Calculated properties

When a neutral In atom on Si's site in clean Si(001)-2×1, strained by −1.5% in its plane (2.29 nm² cell) is calculated with HSE06-D3(BJ)//r2SCAN+rVV10 (remark: r2SCAN+rVV10 missed its lab check; includes a rearrangement of the surface; its electronic state is in doubt; may include the trapping of the dopant's carrier), the ΔE_seg (L9 → L4, sub-dimer-row site), <0 favourable is -0.54 eV.